We ran PBE on yttrium chloride (P6_3/m, No. 176) (remark: doubtful: it includes the strain energy of another functional's geometry) and found that its ΔHf is -2.28 eV/atom. Experiment gives YCl3 (C2/m) a formation enthalpy of -1000 kJ/mol (single crystal, 298 K).
We ran PBE on the (010) surface plane of yttrium scandium indium nitride YScInN3 (Imm2, No. 44) (4.7 Å film) and found that its E_vac − E_CBM is 2.50 eV.
When intermetallic PtPdZn2 (001) (Cmcm, No. 63) (6.1 Å film) is calculated with PBE (remark: doubtful: it includes the strain energy of another functional's geometry), the E_surf is 1.29 J/m2.
We ran PBEsol on Nb substituting for Ti in HfTiS4 (P-3m1) (1 in 4) (remark: doubtful) and found that its total magnetization of the cell is 0.070 μB and its largest on-site spin moment is 0.033 μB.
We ran vdW-DF-cx on MnP-type rhodium germanide (001) (6.5 Å film) and found that its work function φ is 4.82 eV.
We ran PBE on the magnesium cadmium zinc sulfide MgCd2ZnS4 (Amm2, No. 38) and found that its calculated E_gap is 1.77 eV.
We ran PBE on tetragonal SrTiO3 (I4/mcm) and found that its ΔHf is -3.12 eV/atom. As measured, SrTiO3 (Pm-3m) has a formation enthalpy of -1672.4 kJ/mol (298 K).
When a film with its surfaces parallel to the (100) planes of nickel germanide (about 8 Å thick, with Si for the outermost Ge) is calculated with PBE, the work function φ is 4.80 eV.
When In2AlPAs2 (Imm2, No. 44) is calculated with SCAN, the harmonic mean of the directional hole effective masses is 0.156 m0.
When a freestanding sheet of PAsO4 (Pnma, No. 62) (2 layers) is calculated with r2SCAN+D3(BJ), the average distance from each atom to its closest neighbor is 1.575 Å, the distance between the outermost atomic planes is 9.245 Å and the mean layer spacing is 4.130 Å.
When the (001) surface of TiO2(B) (C2/m) (18.8 Å film) is calculated with PBE, the E_vac − E_CBM is 4.52 eV. In the lab, TiO2 (phase not stated) shows an electron affinity of 4 eV.
When FeSi-type rhenium monosilicide is calculated with PET-OMAD-S (machine-learned potential), the ΔHf is -0.35 eV/atom. In experiments on ReSi (P213), the formation enthalpy is -42.6 kJ/mol (298 K).